DFT results

According to OFR2, a La-for-Ba substitution (La_Ba) in PbBa₂B₆O₁₂ (R-3) (substitution level 1/4) (remark: doubtful: it includes the strain energy of another functional's geometry) has a ΔE_sub of 0.7 eV.
According to r²SCAN, the (0001) surface of EuHg3 (P63/mmc) (5.0 Å film) (remark: not the ground state; doubtful) has a net magnetization of 1.9 μB per atom.
According to v2-sregTM, the (100) surface of Hf3C2O (C2/m) (14.6 Å film) has a N(E) within ~0.2 eV of EF of 0.400 states/eV per atom.
At the AM05 level, Pd substituting for Ni (site 1 of 3) in Ni3Bi2Se2 (C2/m) (1 in 12) shows a N(E) within ~0.4 eV of EF of 0.383 states/eV per atom.
At the PBEsol level, a Li-for-Mo substitution (Li_Mo) in MoP₂ (Cmc2₁) (substitution level 1/12) shows a N(E) within ~0.4 eV of EF of 0.208 states/eV per atom.
According to HSE06, a Zn-for-Ga substitution (Zn_Ga) in GaSc₃CN (P-3m1) (substitution level 1/6) has a ΔE_sub of 0.7 eV.
At the HSE06 level, an In-for-Sn substitution (In_Sn) (site 2 of 3) in ordered Sn₀.₇₅Ge₀.₂₅S₀.₇₅Se₁.₂₅ (P3m1) (substitution level 1/12) shows a computed widest band gap in the vicinity of the Fermi level of 0.545 eV and a computed gap between the highest occupied and lowest unoccupied levels of 0.000 eV.
According to PBEsol+DMFT, a neutral Al-site vacancy (V_Al) in Heusler AlCo₂Nb (calculated in a cell of 32 atoms) has a long-time d-shell moment in the paramagnet (maximum over sites) of 0.572 μB and a maximum instantaneous local moment of a d shell of 1.715 μB.
According to PBEsol, a (0 1 0)-oriented Zn₆Cu₅Pd surface (Cmmm) (17.2 Å thick layer) has a N(E) within ~0.2 eV of EF of 0.320 states/eV per atom.
At the HISS level, a (1 0 0)-oriented Pb₂Lu surface (I4/mmm) (9.6 Å thick layer) shows a N(E) within ~0.2 eV of EF of 0.682 states/eV per atom.
According to HISS, a (0 1 0)-oriented Cu₂Au₄Ba₃ surface (C2/m) (9.2 Å thick layer) has a computed band gap of 0.0 eV.
At the r²SCAN level, a (1 0 0)-oriented Hg₂AgBSe₄ surface (I-4) (11.5 Å thick layer) shows a mean nearest-neighbour distance of 2.252 Å, a vertical distance between the film's topmost and bottommost nuclei of 11.97 Å and a separation of the closest pair of atoms of 1.959 Å.
At the r²SCAN level, Fe2Pt2Ni3 (I4/mmm) shows a unit cell dimension a of 2.670 Å and a lattice constant c of 24.58 Å.
According to MS-PBEl, a Cl-for-Te substitution (Cl_Te) in moncheite (PtTe₂) (substitution level 1/18) has a N(E) within ~0.4 eV of EF of 0.401 states/eV per atom.
At the SevenNet-l3i5 (machine-learned potential) level, Pb₂AcNaS₄ (I-4m2) shows a ΔEf of -1.2 eV atom⁻¹.
At the r²SCAN level, Ga₂IrHf₅ (Fmmm) shows a N(E) within ~0.4 eV of EF of 0.947 states/eV per atom.